LAK on r2SCAN geometries gives an H atom (neighbours Zn at 1.65 Å (which has 3 O), Zn at 1.73 Å (3 O); nearest O at 2.50 and 2.78 Å) at an O vacancy holding one H (charge 0; as H on metal; the missing O was bonded to 1 Ga and 3 Zn; nearest metals Zn at 1.7 Å, Zn at 2.0 Å, Ga at 2.2 Å, Zn at 2.3 Å and Ga at 3.3 Å) in amorphous ternary oxide containing gallium and zinc in a mole ratio of 1 to 1 (remark: not checked against measurements; a learned potential made the glass; this form is never the stable one in HSE06) an isotropic ¹H hyperfine coupling of 7 MHz, a principal ¹H hyperfine value (smallest in size) of 5.7 MHz, a principal ¹H hyperfine value (middle in size) of 6.5 MHz and a principal ¹H hyperfine value (largest in size) of 8.9 MHz. HSE06 on r2SCAN geometries gives an H atom (neighbours Ga at 1.71 Å (which has 4 O), Ga at 1.92 Å (3 O), Ga at 2.02 Å (5 O); nearest O at 2.31 and 2.40 Å) at an O vacancy holding one H (charge 0; as H on metal; the missing O was bonded to 4 Ga; nearest metals Ga at 1.6 Å, Ga at 2.0 Å, Ga at 2.2 Å, Ga at 2.2 Å and Ga at 3.3 Å) in amorphous Ga2O3 (remark: not checked against measurements; a learned potential made the glass; it may ionize in a larger cell; this form is never the stable one in HSE06) an isotropic ¹H hyperfine coupling of 80 MHz, a principal ¹H hyperfine value (smallest in size) of 69.0 MHz, a principal ¹H hyperfine value (middle in size) of 71.0 MHz and a principal ¹H hyperfine value (largest in size) of 100 MHz. HSE06 on r2SCAN geometries predicts that an H atom (neighbours Zn at 1.72 Å (which has 4 O), Zn at 2.02 Å (4 O), Zn at 2.02 Å (4 O); nearest O at 2.13 and 2.39 Å) with the most spin in its sphere at interstitial H (charge 0; as H on metal; nearest metals Zn at 1.7 Å, Zn at 2.0 Å, Zn at 2.0 Å, Zn at 2.7 Å and Zn at 3.1 Å) in amorphous In-Zn oxide (In:Zn = 1:3) (remark: a learned potential made the glass; the structure isn't a minimum in HSE06; this form is never the stable one in HSE06) has an isotropic ¹H hyperfine coupling of 833 MHz, a principal ¹H hyperfine value (smallest in size) of 829 MHz, a principal ¹H hyperfine value (middle in size) of 834 MHz and a principal ¹H hyperfine value (largest in size) of 836 MHz. LAK on r2SCAN geometries gives an H atom (neighbours Zn at 1.79 Å (which has 4 O), Zn at 1.82 Å (4 O); nearest O at 2.42 and 2.57 Å) with the most spin in its sphere at interstitial H (charge 0; as H on metal; nearest metals Zn at 1.8 Å, Zn at 1.8 Å, Zn at 3.4 Å, Zn at 3.4 Å and Ga at 3.5 Å) in low-density amorphous InGaZnO₄ (5.53 g/cm³) (remark: a learned potential made the glass; this form is never the stable one in HSE06) an isotropic ¹H hyperfine coupling of 894 MHz, a principal ¹H hyperfine value (smallest in size) of 892 MHz, a principal ¹H hyperfine value (middle in size) of 894 MHz and a principal ¹H hyperfine value (largest in size) of 896 MHz. LAK on r2SCAN geometries predicts that an H atom (neighbours Zn at 1.71 Å (which has 3 O), Zn at 1.77 Å (4 O); nearest O at 2.44 and 2.63 Å) with the most spin in its sphere at an O vacancy holding two H (charge +1; as two H on metals; the missing O was bonded to 2 In and 1 Zn; nearest metals Zn at 1.8 Å, In at 2.1 Å, In at 2.2 Å, In at 3.2 Å and In at 3.4 Å) in amorphous ternary oxide containing indium and zinc in a mole ratio of 1 to 1 (remark: a learned potential made the glass; the structure isn't a minimum in HSE06; this form is never the stable one in HSE06) has an isotropic ¹H hyperfine coupling of 506 MHz, a principal ¹H hyperfine value (smallest in size) of 504 MHz, a principal ¹H hyperfine value (middle in size) of 507 MHz and a principal ¹H hyperfine value (largest in size) of 509 MHz. DFT (r2SCAN) predicts that an H atom (neighbours In at 1.87 Å (which has 5 O), In at 1.92 Å (5 O); nearest O at 2.31 and 2.58 Å) at an O vacancy holding one H (charge 0; as H on metal; the missing O was bonded to 4 In; nearest metals In at 1.9 Å, In at 2.0 Å, In at 2.4 Å, In at 3.8 Å and In at 3.8 Å) in amorphous In-Ga oxide (In:Ga = 3:1) (remark: not checked against measurements; a learned potential made the glass; it may ionize in a larger cell; this form is never the stable one in HSE06) has an isotropic ¹H hyperfine coupling of 27 MHz, a principal ¹H hyperfine value (smallest in size) of 25.9 MHz, a principal ¹H hyperfine value (middle in size) of 26.3 MHz and a principal ¹H hyperfine value (largest in size) of 28.9 MHz. LAK on r2SCAN geometries predicts that an H that isn't a hydroxyl's at interstitial H (charge 0; with a neutral H atom or a hole on O) in In-Ga-Zn oxide (amorphous, 2:1:3 metal atomic ratio) (remark: a learned potential made the glass; such forms are almost never the stable ones; most sites ionize in HSE06) has an isotropic ¹H hyperfine coupling (mean over 4 sites) of 607 MHz, an isotropic ¹H hyperfine coupling (lowest of 4 sites) of 397 MHz, an isotropic ¹H hyperfine coupling (highest of 4 sites) of 929 MHz and a scatter (1σ) of the isotropic ¹H hyperfine coupling (over 4 sites) of 247 MHz. DFT (r2SCAN) predicts that an H atom (neighbours Zn at 1.74 Å (which has 4 O), Zn at 1.79 Å (4 O), In at 2.30 Å (6 O); nearest O at 2.24 and 2.36 Å) with the most spin in its sphere at interstitial H (charge 0; as H on metal; nearest metals Zn at 1.7 Å, Zn at 1.8 Å, In at 2.3 Å, In at 2.7 Å and Zn at 3.5 Å) in amorphous ternary oxide containing indium and zinc in a mole ratio of 1 to 2 (remark: a learned potential made the glass; this form is never the stable one in HSE06) has an isotropic ¹H hyperfine coupling of 767 MHz, a principal ¹H hyperfine value (smallest in size) of 765 MHz, a principal ¹H hyperfine value (middle in size) of 768 MHz and a principal ¹H hyperfine value (largest in size) of 769 MHz.